[r2SCAN meta-GGA] amorphous Ga₂O₃, O atom (bonded to 3 Ga; 3.19 Å from the defect) at an O vacancy holding one H (charge +1; as H on metal; the missing O was bonded to 3 Ga; nearest metals Ga at 1.8 Å, Ga at 2.2 Å, Ga at 2.3 Å, Ga at 3.1 Å and Ga at 3.6 Å) (remark: such values missed their lab check; a learned potential made the glass): ¹⁷O quadrupolar coupling constant C_Q = 3.80 MHz, electric field gradient asymmetry parameter = 0.34
[r2SCAN with semicore states] a-GaZnO (Ga:Zn = 1:1), O atom (bonded to 1 Ga and 2 Zn at 1.80 to 1.96 Å) (the lower in coupling of 2 such), quenched sample no. 7, free of defects (remark: such values missed their lab check; a learned potential made the glass; the sign means little, as η is near 1): ¹⁷O quadrupolar coupling constant C_Q = 4.16 MHz
[r2SCAN meta-GGA] amorphous phase of In-Ga-Zn-O with 3:1:1 cation stoichiometry, O atom (bonded to 2 In and 1 Zn; 3.57 Å from the defect) at an O vacancy holding one H (charge +1; as H on metal; the missing O was bonded to 1 In and 2 Ga; nearest metals Ga at 1.9 Å, Ga at 2.2 Å, In at 2.8 Å, In at 3.4 Å and In at 3.5 Å) (remark: such values missed their lab check; a learned potential made the glass): ¹⁷O quadrupolar coupling constant C_Q = 5.38 MHz, electric field gradient asymmetry parameter = 0.07
[HSE06 on r2SCAN geometries] a-InGaO (In:Ga = 1:1), O atom (bonded to 2 In and 1 Ga; 3.01 Å from the defect) at interstitial H (charge -1; as H on metal; nearest metals Ga at 1.5 Å, In at 2.0 Å, In at 2.8 Å, Ga at 3.1 Å and In at 3.5 Å) (remark: such values missed their lab check; a learned potential made the glass; usually not the lowest form at this charge): ¹⁷O quadrupolar coupling constant C_Q = 5.71 MHz
[r2SCAN with semicore states] a-GaZnO (Ga:Zn = 5:1), O atom (bonded to 2 Ga and 1 Zn at 1.84 to 1.93 Å), quenched sample no. 4, free of defects (remark: such values missed their lab check; a learned potential made the glass): ¹⁷O quadrupolar coupling constant C_Q = 5.20 MHz
[r2SCAN with semicore states] amorphous In-Zn oxide (In:Zn = 1:3), O atom (bonded to 4 Zn at 1.93 to 2.03 Å), defect-free, quenched sample 7 (remark: such values missed their lab check; a learned potential made the glass): ¹⁷O quadrupolar coupling constant C_Q = -2.07 MHz
[LAK on r2SCAN geometries] a-InGaO (In:Ga = 2:1), O atom (bonded to 2 In and 1 Ga; to 3 In without the defect; 2.10 Å from the defect) at an O vacancy (charge 0; the missing O was bonded to 2 In and 1 Ga; nearest metals In at 1.7 Å, In at 1.9 Å, Ga at 2.0 Å, In at 3.6 Å and In at 3.8 Å) (remark: such values missed their lab check; a learned potential made the glass): ¹⁷O quadrupolar coupling constant C_Q = 3.65 MHz
[LAK on r2SCAN geometries] amorphous Ga-Zn oxide (Ga:Zn = 1:5), O atom (bonded to 5 Zn at 1.95 to 2.27 Å), defect-free, quenched sample 7 (remark: such values missed their lab check; a learned potential made the glass; the sign means little, as η is near 1): ¹⁷O quadrupolar coupling constant C_Q = -3.09 MHz
[r2SCAN meta-GGA] amorphous In-Ga-Zn oxide (In:Ga:Zn = 1:1:4), O atom (bonded to 1 In, 1 Ga and 2 Zn; 3.47 Å from the defect) at an O vacancy (charge +2; the missing O was bonded to 1 Ga and 2 Zn; nearest metals Zn at 2.1 Å, Zn at 2.3 Å, Ga at 2.9 Å, Zn at 3.1 Å and Zn at 3.2 Å) (remark: such values missed their lab check; a learned potential made the glass): ¹⁷O quadrupolar coupling constant C_Q = -1.66 MHz, electric field gradient asymmetry parameter = 0.89
[LAK on r2SCAN geometries] a-InGaO (In:Ga = 1:2), O atom (bonded to 3 Ga; 3.90 Å from the defect) at an O vacancy with two H 3.5 and 4.1 Å away (charge 0; as two H on metals; the missing O was bonded to 1 In and 2 Ga; the metals nearest to the vacant site are Ga at 2.0 Å, In at 2.0 Å, Ga at 2.3 Å, In at 3.0 Å and In at 3.5 Å) (remark: such values missed their lab check; a learned potential made the glass): ¹⁷O quadrupolar coupling constant C_Q = 6.27 MHz
[HSE06 on r2SCAN geometries] a-InGaO (In:Ga = 1:5), O atom (bonded to 3 Ga; 3.06 Å from the defect) (the higher in coupling of 2 such) at an O vacancy (charge 0; the missing O was bonded to 1 In and 2 Ga; nearest metals In at 1.8 Å, Ga at 1.8 Å, Ga at 3.0 Å, Ga at 3.1 Å and Ga at 3.5 Å) (remark: such values missed their lab check; a learned potential made the glass): ¹⁷O quadrupolar coupling constant C_Q = 5.39 MHz
[r2SCAN with semicore states] a-GaZnO (Ga:Zn = 2:1), O atom (bonded to 3 Ga at 1.83 to 1.94 Å), quenched sample no. 6, free of defects (remark: such values missed their lab check; a learned potential made the glass): ¹⁷O quadrupolar coupling constant C_Q = 6.28 MHz
[r2SCAN meta-GGA] amorphous In-Ga-Zn oxide (In:Ga:Zn = 5:1:6), O atom (bonded to 1 In, 1 Ga and 1 Zn; 3.73 Å from the defect) at an O vacancy (charge +2; the missing O was bonded to 2 In and 2 Zn; nearest metals Zn at 2.2 Å, In at 2.2 Å, Zn at 2.6 Å, In at 2.6 Å and Ga at 3.3 Å) (remark: such values missed their lab check; a learned potential made the glass): ¹⁷O quadrupolar coupling constant C_Q = 3.12 MHz, electric field gradient asymmetry parameter = 0.78
[LAK on r2SCAN geometries] amorphous In-Zn oxide (In:Zn = 1:2), O atom (bonded to 1 In and 3 Zn; 3.22 Å from the defect) at an O vacancy (charge 0; the missing O was bonded to 2 In and 2 Zn; nearest metals Zn at 1.7 Å, In at 2.1 Å, In at 2.1 Å, Zn at 2.7 Å and Zn at 3.3 Å) (remark: such values missed their lab check; a learned potential made the glass; it may ionize in a larger cell): ¹⁷O quadrupolar coupling constant C_Q = 2.02 MHz
[HSE06 on r2SCAN geometries] amorphous phase of In-Ga-Zn-O with 2:1:3 cation stoichiometry, O atom (bonded to 1 In, 1 Ga and 2 Zn; 2.88 Å from the defect) at an O vacancy holding one H (charge -1; as H on metal; the missing O was bonded to 2 In and 1 Ga; nearest metals In at 1.9 Å, Ga at 1.9 Å, In at 2.4 Å, Zn at 2.6 Å and Zn at 3.3 Å) (remark: such values missed their lab check; a learned potential made the glass; it may ionize in a larger cell; metals trap two of the electrons, and in HSE06 such forms are almost never as stable as charge +1; the sign means little, as η is near 1): ¹⁷O quadrupolar coupling constant C_Q = -2.67 MHz
[LAK on r2SCAN geometries] amorphous phase of In-Ga-Zn-O with 5:1:3 cation stoichiometry, O atom (bonded to 2 In and 2 Zn; 3.82 Å from the defect) at an O vacancy holding one H (charge -1; as H on metal; the missing O was bonded to 2 In and 2 Zn; nearest metals In at 1.7 Å, In at 2.0 Å, Zn at 2.3 Å, Zn at 2.9 Å and Ga at 3.6 Å) (remark: such values missed their lab check; a learned potential made the glass; it may ionize in a larger cell; metals trap two of the electrons, and in HSE06 such forms are almost never as stable as charge +1): ¹⁷O quadrupolar coupling constant C_Q = -1.79 MHz
[LAK on r2SCAN geometries] a-InZnO (In:Zn = 2:1), O atom (bonded to 3 In; 3.30 Å from the defect) at interstitial H (charge +1; as a hydroxyl; nearest metals In at 2.6 Å, In at 2.6 Å, In at 2.9 Å, In at 3.4 Å and In at 3.5 Å) (remark: such values missed their lab check; a learned potential made the glass): ¹⁷O quadrupolar coupling constant C_Q = 3.89 MHz
[HSE06 on r2SCAN geometries] amorphous In-Ga-Zn oxide (In:Ga:Zn = 1:3:2), O atom (bonded to 2 In and 2 Zn; 2.92 Å from the defect) at an O vacancy (charge +2; the missing O was bonded to 1 In, 2 Ga and 1 Zn; nearest metals In at 2.0 Å, Ga at 2.3 Å, Zn at 2.4 Å, Ga at 2.4 Å and In at 2.7 Å) (remark: such values missed their lab check; a learned potential made the glass; includes a lasting rearrangement of the glass): ¹⁷O quadrupolar coupling constant C_Q = -1.91 MHz
[LAK on r2SCAN geometries] a-InZnO (In:Zn = 5:1), O atom (bonded to 3 In and 1 Zn; 2.31 Å from the defect) at interstitial H (charge -1; as H on metal; nearest metals In at 1.8 Å, In at 2.2 Å, In at 2.8 Å, In at 3.0 Å and In at 3.3 Å) (remark: such values missed their lab check; a learned potential made the glass; the structure isn't a minimum in HSE06; usually not the lowest form at this charge): ¹⁷O quadrupolar coupling constant C_Q = 4.21 MHz
[r2SCAN meta-GGA] amorphous phase of In-Ga-Zn-O with 10:1:1 cation stoichiometry, O atom (bonded to 4 In; 3.85 Å from the defect) at an O vacancy holding one H (charge -1; as H on metal; the missing O was bonded to 4 In; nearest metals In at 1.7 Å, In at 1.9 Å, In at 2.6 Å, In at 2.6 Å and In at 4.0 Å) (remark: such values missed their lab check; a learned potential made the glass; it may ionize in a larger cell; metals trap two of the electrons, and in HSE06 such forms are almost never as stable as charge +1): ¹⁷O quadrupolar coupling constant C_Q = 1.71 MHz, electric field gradient asymmetry parameter = 0.56
[r2SCAN meta-GGA] amorphous In-Zn oxide (In:Zn = 1:5), O atom (bonded to 3 Zn; to 4 Zn without the defect; 3.88 Å from the defect) at an O vacancy (charge +2; the missing O was bonded to 4 Zn; nearest metals Zn at 1.7 Å, Zn at 2.4 Å, Zn at 2.7 Å, Zn at 2.9 Å and In at 3.1 Å) (remark: such values missed their lab check; a learned potential made the glass; includes a lasting rearrangement of the glass): ¹⁷O quadrupolar coupling constant C_Q = 3.47 MHz, electric field gradient asymmetry parameter = 0.86
[HSE06 on r2SCAN geometries] amorphous phase of In-Ga-Zn-O with 1:1:2 cation stoichiometry, O atom (bonded to 1 In, 1 Ga and 1 Zn; 2.78 Å from the defect) at an O vacancy holding one H (charge +1; as H on metal; the missing O was bonded to 1 In, 1 Ga and 2 Zn; nearest metals Ga at 1.8 Å, Zn at 2.2 Å, In at 2.5 Å, Zn at 2.9 Å and Ga at 3.2 Å) (remark: such values missed their lab check; a learned potential made the glass): ¹⁷O quadrupolar coupling constant C_Q = 3.70 MHz
[HSE06 on r2SCAN geometries] non-crystalline InGaZnO₄ formed by cooling at 3 kelvin per picosecond, O atom (bonded to 1 In, 1 Ga and 1 Zn; 2.92 Å from the defect) at an O vacancy holding one H (charge +1; as H on metal; the missing O was bonded to 1 In, 1 Ga and 1 Zn; nearest metals Zn at 1.8 Å, In at 2.0 Å, Ga at 2.5 Å, Ga at 3.3 Å and In at 3.7 Å) (remark: such values missed their lab check; a learned potential made the glass; the sign means little, as η is near 1): ¹⁷O quadrupolar coupling constant C_Q = 3.59 MHz
[LAK on r2SCAN geometries] amorphous phase of In-Ga-Zn-O with 3:2:1 cation stoichiometry, O atom (bonded to 2 In and 2 Zn; to 3 In and 2 Zn without the defect; 2.28 Å from the defect) at an O vacancy (charge +2; the missing O was bonded to 1 In, 1 Ga and 1 Zn; nearest metals Ga at 2.1 Å, Zn at 2.1 Å, In at 2.2 Å, Ga at 3.1 Å and Ga at 3.3 Å) (remark: such values missed their lab check; a learned potential made the glass): ¹⁷O quadrupolar coupling constant C_Q = 1.84 MHz